DFT results

According to vdW-DF, NbTaC2 in I41/amd has a density of states within about 0.2 eV of the Fermi level of 0.350 states/eV per atom.
According to DFT-PBEsol, a neutral missing hafnium atom (next to 2 S and 4 Se) in a sheet of HfSSe (36-atom cell, from the pure elements) has a formation energy of 6.5 eV.
According to DFT (r2SCAN), Sc5Co4Sn in P4/mmm (remark: doubtful: it relaxed to a cell whose proportions differ from the given one's by over 8%) has a volume of 17 Å³ per atom.
According to rev-vdW-DF2, substitutional scandium in Au in Fm-3m (1 in 27) has a density of states within about 0.4 eV of the Fermi level of 0.345 states/eV per atom.
At the DFT-PBEsol level, Zn2Cd2La4SbP3O4 in Fmm2 shows a volume of 19 Å³ per atom.
According to HISS, the (100) surface of Ni4ZnAl in C2/m (3.8 Å film) has a work function of 4.1 eV.
At the DFT-PBEsol level, a (001)-oriented scheelite-type UGeO4 surface (8.2 Å film) shows a largest spin moment on one atom of 2.099 μB.
At the SevenNet-0 (machine-learned potential) level, Ni3Fe2Mn5 in Cmmm shows a formation energy of 0.0 eV per atom.
At the PBEsol+DMFT level, Sr2TaNb4O9 in P4/mmm shows a largest lasting moment of a d shell in the paramagnet of 0.102 μB and a largest instantaneous moment of a d shell of 1.549 μB.
At the hybrid DFT (HSE06) level, a neutral missing oxygen atom in 2H-NiAgO2 in P63/mmc (32-atom cell) shows a net spin moment of the cell of 8 μB.
At the DFT (r2SCAN) level, a (110)-oriented Ag5ZrMg4 surface in P4/mmm (6.8 Å film) (remark: doubtful) shows a density of states within about 0.2 eV of the Fermi level of 0.479 states/eV per atom.
At the hybrid DFT (HSE06) level, a neutral missing barium atom (next to 2 Ag and 10 Zn) in Zn3AgBa2 in Fmmm (24-atom cell, from the pure elements) (remark: doubtful: it includes the strain energy of another functional's geometry) shows a formation energy of 1.8 eV.
According to DFT (r2SCAN), a (100)-oriented NiCoIr2 surface in I-4m2 (3.6 Å film) has a density of states within about 0.2 eV of the Fermi level of 1.009 states/eV per atom, a spin polarisation near the Fermi level of -41.42 % and a largest spin moment on one atom of 2.151 μB.
At the MS1 level, a (11-20)-oriented YLaGeSe surface in R3m (8.4 Å film) shows a work function of 3.3 eV.
At the hybrid DFT (HSE06) level, Na substituting for Mg (site 2 of 2) in Mg3V2O8 in Cmce (1 in 6) shows a theoretical widest gap near the Fermi level of 4.052 eV, a theoretical gap between filled and empty levels of 0.167 eV, a net spin moment of the cell of 1 μB and a largest spin moment on one atom of 0.301 μB. When undoped Mg3V2O8 (Cmce) is measured, the optical gap is 3.85 eV (fundamental absorption boundary, optical absorption).
At the rVV10 level, a 2D sheet of PtSn2HfSe8 in Cm (1 layer) shows an ionization potential of 5.8 eV.